PdCdO₃ [Cc]
functional: DFT-PBEsol
minimum optical phonon frequency ω_min at the Γ point (imaginary modes negative): 49.04 1/cm